Calculated properties

HfOsAs (P-62m), (10-10) surface, 16.9 Å film by DFT (r2SCAN) -> E_vac − EF 3.93 eV